NH2 adsorbed on Ir(100) was studied in rev-vdW-DF2, where its shortest bond from adsorbate N to surface Ir equals 2.08 Å and its N-H bond length within the adsorbate equals 1.02 Å.